First-principles data

Within r2SCAN on HSE06 geometries, Al_C in C in #227 (charge +1, spin 1, about C3v symmetry, nucleus: Al with 4 C at 1.76 to 1.81 Å, part of the defect, 1.81 Å from the atom with the most spin) (remark: probably depends on the cell's size) is found to have a ²⁷Al quadrupolar coupling constant of -15.4 MHz and an atomic spin population (Voronoi partitioning) of 0.089 electrons. Within r2SCAN, In-substituted wurtzite Al0.67Sc0.33N (8.33% cation-site substitution) (no applied stress, one quasirandom Al28Sc16In4N48 supercell, single-domain homogeneous reversal by way of the h-BN-type structure) (remark: the same calculation in r2SCAN+rVV10 missed its lab check; real films switch at far lower fields) is found to have an intrinsic coercive field for forward switching, from the steepest slope of the energy path of 15.2 MV/cm and an intrinsic coercive field from the maximum slope of the switching path, backward of 15.6 MV/cm.